Calculated properties

## a-In–Ga–Zn–O with cation ratio In:Ga:Zn = 1:1:2, O atom (bonded to 1 In, 1 Ga and 2 Zn; 3.11 Å from the defect) at interstitial H (charge -1; as a hydroxyl; nearest metals Zn at 2.3 Å, Zn at 2.3 Å, Ga at 2.5 Å, Ga at 2.8 Å and In at 3.0 Å)
LAK on r2SCAN geometries results
remark: such values missed their lab check; a learned potential made the glass; metals trap two of the electrons, and in HSE06 such forms are almost never as stable as charge +1
¹⁷O QCC (C_Q): 4.05 MHz

## glassy InGaZnO₄, O atom (bonded to 1 In and 3 Zn; 2.80 Å from the defect) at interstitial H (charge +1; as a hydroxyl; nearest metals Ga at 2.5 Å, Zn at 2.5 Å, Zn at 2.5 Å, Zn at 2.6 Å and Ga at 3.0 Å)
r2SCAN results
remark: such values missed their lab check; a learned potential made the glass
¹⁷O QCC (C_Q): 3.47 MHz
quadrupolar asymmetry: 0.46

## amorphous In-Ga oxide (In:Ga = 1:2), O atom (bonded to 4 Ga at 1.88 to 2.07 Å), defect-free, quenched sample 2
LAK on r2SCAN geometries results
remark: such values missed their lab check; a learned potential made the glass
¹⁷O QCC (C_Q): 1.80 MHz

## a-InZnO (In:Zn = 1:1), O atom (bonded to 2 In and 2 Zn; 3.83 Å from the defect) at interstitial H (charge -1; as H on metal; nearest metals Zn at 1.7 Å, In at 1.8 Å, In at 3.1 Å, Zn at 3.1 Å and In at 3.3 Å)
HSE06 on r2SCAN geometries results
remark: such values missed their lab check; a learned potential made the glass; usually not the lowest form at this charge; includes a lasting rearrangement of the glass
¹⁷O QCC (C_Q): 2.73 MHz

## a-In–Ga–Zn–O with cation ratio In:Ga:Zn = 2:2:1, O atom (bonded to 1 In, 2 Ga and 1 Zn at 1.93 to 2.35 Å), no defects, quench #1
LAK on r2SCAN geometries results
remark: such values missed their lab check; a learned potential made the glass
¹⁷O QCC (C_Q): 4.39 MHz

## a-In–Ga–Zn–O with cation ratio In:Ga:Zn = 3:1:2, O atom (bonded to 2 In and 2 Zn; 3.94 Å from the defect) at interstitial H (charge -1; as H on metal; nearest metals Ga at 1.6 Å, Zn at 2.1 Å, In at 3.1 Å, Zn at 3.2 Å and In at 3.3 Å)
HSE06 on r2SCAN geometries results
remark: such values missed their lab check; a learned potential made the glass; usually not the lowest form at this charge; includes a lasting rearrangement of the glass
¹⁷O QCC (C_Q): 0.79 MHz

## a-In–Ga–Zn–O with cation ratio In:Ga:Zn = 3:1:1, O atom (neighbours In at 2.04 Å (which has 5 O), In at 2.08 Å (5 O), In at 2.11 Å (5 O); 2.85 Å from the defect) at an O vacancy holding one H (charge -1; as H on metal; the missing O was bonded to 2 In and 1 Zn; nearest metals In at 1.6 Å, In at 2.1 Å, In at 2.2 Å, Zn at 2.6 Å and Zn at 3.1 Å)
r2SCAN results
remark: such values missed their lab check; a learned potential made the glass; it may ionize in a larger cell; metals trap two of the electrons, and in HSE06 such forms are almost never as stable as charge +1
¹⁷O QCC (C_Q): 4.94 MHz
quadrupolar asymmetry: 0.57

## amorphous In-Ga-Zn oxide (In:Ga:Zn = 1:2:1), O atom (bonded to 2 Ga and 1 Zn; to 1 In, 2 Ga and 1 Zn without the defect; 2.02 Å from the defect) at interstitial H (charge -1; as a hydroxyl; nearest metals Ga at 2.4 Å, Zn at 2.5 Å, Zn at 2.5 Å, In at 2.6 Å and Ga at 2.8 Å)
HSE06 on r2SCAN geometries results
remark: such values missed their lab check; a learned potential made the glass; metals trap two of the electrons, and in HSE06 such forms are almost never as stable as charge +1
¹⁷O QCC (C_Q): 3.61 MHz

## amorphous In-Ga oxide (In:Ga = 1:1), O atom (bonded to 3 In and 1 Ga; 3.36 Å from the defect) at interstitial H (charge +1; as a hydroxyl; nearest metals In at 2.6 Å, In at 2.7 Å, In at 2.7 Å, In at 3.0 Å and Ga at 3.0 Å)
r2SCAN results
remark: such values missed their lab check; a learned potential made the glass; includes a lasting rearrangement of the glass
¹⁷O QCC (C_Q): 3.30 MHz
quadrupolar asymmetry: 0.43

## glassy In₂O₃, O atom (bonded to 4 In; 2.33 Å from the defect) at an O vacancy holding two H (charge +2; as one H on metal and a hydroxyl; the missing O was bonded to 4 In; nearest metals In at 2.0 Å, In at 2.3 Å, In at 2.4 Å, In at 3.0 Å and In at 3.7 Å)
LAK on r2SCAN geometries results
remark: such values missed their lab check; a learned potential made the glass
¹⁷O QCC (C_Q): 4.52 MHz

## a-In–Ga–Zn–O with cation ratio In:Ga:Zn = 1:3:2, O atom (bonded to 2 Ga and 1 Zn; 2.83 Å from the defect) at an O vacancy holding one H (charge -1; as H on metal; the missing O was bonded to 3 Ga; nearest metals Ga at 1.6 Å, Ga at 1.8 Å, Ga at 2.1 Å, Ga at 3.4 Å and Ga at 3.6 Å)
r2SCAN results
remark: such values missed their lab check; a learned potential made the glass; metals trap two of the electrons, and in HSE06 such forms are almost never as stable as charge +1
¹⁷O QCC (C_Q): 4.75 MHz
quadrupolar asymmetry: 0.43

## a-In–Ga–Zn–O with cation ratio In:Ga:Zn = 1:1:4, O atom (of a hydroxyl; neighbours Ga at 1.90 Å (which has 4 O), Zn at 2.04 Å (4 O); H at 0.981 Å; 0.98 Å from the defect) at interstitial H (charge +1; as a hydroxyl; nearest metals Ga at 2.4 Å, Zn at 2.6 Å, In at 2.6 Å, Ga at 3.1 Å and Ga at 3.5 Å)
HSE06 on r2SCAN geometries results
remark: such values missed their lab check; a learned potential made the glass
¹⁷O QCC (C_Q): -5.59 MHz
quadrupolar asymmetry: 0.85

## a-In–Ga–Zn–O with cation ratio In:Ga:Zn = 2:1:1, O atom (bonded to 2 In and 1 Ga; 3.91 Å from the defect) at interstitial H (charge -1; as a hydroxyl; nearest metals In at 2.6 Å, In at 2.6 Å, Ga at 2.6 Å, In at 3.0 Å and In at 3.1 Å)
r2SCAN results
remark: such values missed their lab check; a learned potential made the glass; it may ionize in a larger cell; metals trap two of the electrons, and in HSE06 such forms are almost never as stable as charge +1; includes a lasting rearrangement of the glass
¹⁷O QCC (C_Q): 4.78 MHz
quadrupolar asymmetry: 0.20

## a-InGaO (In:Ga = 3:1), O atom (bonded to 4 In; 3.21 Å from the defect) at interstitial H (charge +1; as a hydroxyl; nearest metals In at 2.6 Å, In at 2.7 Å, In at 2.8 Å, Ga at 2.9 Å and In at 3.5 Å)
LAK on r2SCAN geometries results
remark: such values missed their lab check; a learned potential made the glass
¹⁷O QCC (C_Q): -2.83 MHz

## a-In–Ga–Zn–O with cation ratio In:Ga:Zn = 5:1:6, O atom (bonded to 2 In and 2 Zn; 3.11 Å from the defect) at interstitial H (charge +1; as a hydroxyl; nearest metals Zn at 2.4 Å, Zn at 2.6 Å, In at 2.7 Å, In at 2.9 Å and Zn at 3.0 Å)
r2SCAN results
remark: such values missed their lab check; a learned potential made the glass
¹⁷O QCC (C_Q): -2.51 MHz
quadrupolar asymmetry: 0.77

## a-In–Ga–Zn–O with cation ratio In:Ga:Zn = 2:1:2, O atom (bonded to 2 In and 2 Zn; 3.14 Å from the defect) at an O vacancy (charge 0; the missing O was bonded to 2 In and 2 Zn; nearest metals In at 2.0 Å, In at 2.2 Å, Zn at 2.6 Å, Zn at 3.1 Å and In at 3.7 Å)
r2SCAN results
remark: such values missed their lab check; a learned potential made the glass; it may ionize in a larger cell
¹⁷O QCC (C_Q): 2.19 MHz
quadrupolar asymmetry: 0.64

## a-In–Ga–Zn–O with cation ratio In:Ga:Zn = 4:1:1, O atom (bonded to 3 In and 1 Zn; 2.60 Å from the defect) at an O vacancy holding two H (charge +2; as one H on metal and a hydroxyl; the missing O was bonded to 3 In and 1 Zn; nearest metals Zn at 1.9 Å, In at 2.1 Å, In at 2.2 Å, In at 2.4 Å and In at 3.6 Å)
HSE06 on r2SCAN geometries results
remark: such values missed their lab check; a learned potential made the glass
¹⁷O QCC (C_Q): 4.59 MHz

## a-In–Ga–Zn–O with cation ratio In:Ga:Zn = 4:2:3, O atom (of a hydroxyl; neighbours Ga at 2.11 Å (which has 6 O), In at 2.18 Å (6 O), In at 2.51 Å (6 O); H at 1.008 Å; 1.01 Å from the defect) at interstitial H (charge +1; as a hydroxyl; nearest metals Ga at 2.5 Å, In at 2.5 Å, In at 2.6 Å, Ga at 2.7 Å and In at 2.8 Å)
HSE06 on r2SCAN geometries results
remark: such values missed their lab check; a learned potential made the glass
¹⁷O QCC (C_Q): -3.33 MHz
quadrupolar asymmetry: 0.84

## a-In–Ga–Zn–O with cation ratio In:Ga:Zn = 2:3:1, O atom (bonded to 2 Ga and 1 Zn at 1.78 to 2.00 Å), no defects, quench #1
HSE06 on r2SCAN geometries results
remark: such values missed their lab check; a learned potential made the glass
¹⁷O QCC (C_Q): -3.96 MHz

## a-GaZnO (Ga:Zn = 2:1), O atom (bonded to 2 Ga and 1 Zn at 1.89 to 2.03 Å), no defects, quench #1
HSE06 on r2SCAN geometries results
remark: such values missed their lab check; a learned potential made the glass
¹⁷O QCC (C_Q): 3.91 MHz

## a-InZnO (In:Zn = 5:1), O atom (bonded to 3 In and 1 Zn; 2.83 Å from the defect) at an O vacancy (charge +2; the missing O was bonded to 4 In; nearest metals In at 2.3 Å, In at 2.5 Å, In at 2.6 Å, In at 2.7 Å and Zn at 3.2 Å)
HSE06 on r2SCAN geometries results
remark: such values missed their lab check; a learned potential made the glass; the sign means little, as η is near 1
¹⁷O QCC (C_Q): 2.90 MHz

## a-InGaO (In:Ga = 2:1), O atom (bonded to 3 In and 1 Ga at 1.94 to 2.34 Å), no defects, quench #1
LAK on r2SCAN geometries results
remark: such values missed their lab check; a learned potential made the glass
¹⁷O QCC (C_Q): 2.39 MHz

## a-In–Ga–Zn–O with cation ratio In:Ga:Zn = 1:4:1, O atom (bonded to 1 In and 2 Ga; 2.88 Å from the defect) at an O vacancy holding two H (charge 0; as two H on metals; the missing O was bonded to 1 In and 2 Ga; nearest metals Ga at 2.1 Å, Ga at 2.4 Å, In at 2.5 Å, Ga at 2.9 Å and Ga at 3.3 Å)
r2SCAN results
remark: such values missed their lab check; a learned potential made the glass
¹⁷O QCC (C_Q): 4.16 MHz
quadrupolar asymmetry: 0.36

## amorphous In-Ga-Zn oxide (In:Ga:Zn = 1:3:6), O atom (bonded to 2 In and 1 Zn; 3.04 Å from the defect) at an O vacancy holding one H (charge -1; as H on metal; the missing O was bonded to 2 Ga and 2 Zn; nearest metals Ga at 1.3 Å, Zn at 1.8 Å, Zn at 2.0 Å, Zn at 3.1 Å and Ga at 3.6 Å)
r2SCAN results
remark: such values missed their lab check; a learned potential made the glass; metals trap two of the electrons, and in HSE06 such forms are almost never as stable as charge +1; includes a lasting rearrangement of the glass
¹⁷O QCC (C_Q): -4.17 MHz
quadrupolar asymmetry: 0.69